DFT results

Calculations on trigonal Hf<sub>2</sub>CN<sub>4</sub> in P-3m1 with vdW-DF yield an average electron effective mass of 0.99 m₀.
With PET-OMAD-S (machine-learned potential), we obtain for trigonal ordered In<sub>0.5</sub>Ga<sub>0.5</sub>As<sub>0.75</sub>Sb<sub>0.25</sub> in P3m1 (-1.6% uniaxial strain parallel to [1-100]) a cell volume per atom of 26.7 Å³/atom.
Calculations on tetragonal NbPd<sub>6</sub>Sb in P4/mmm with PBEsol yield a bulk modulus K of 195 GPa.
With WC, we obtain for cubic CdLa<sub>3</sub>O in Pm-3m a lowest optical phonon frequency at Γ (imaginary shown as negative) of 71.37 cm⁻¹.
Calculations on trigonal ordered In<sub>0.5</sub>Ga<sub>0.5</sub>P<sub>0.25</sub>As<sub>0.75</sub> in P3m1 (external pressure of 4 GPa) with PET-MAD-S 1.6 (machine-learned potential) yield a cell volume per atom of 23.6 Å³/atom.
Calculations on rhombohedral KAlSe<sub>2</sub> in R-3m with BEEF-vdW yield a bulk modulus K of 43 GPa.
Calculations on ScAsO4 in P2/c with PBEsol yield a calculated lowest direct bandgap of 3.065 eV.
Calculations on MnFePt4Ni4 in P2/m with r2SCAN+rVV10 (remark: not the ground state) yield a net magnetization of 1.06 Bohr magnetons per atom.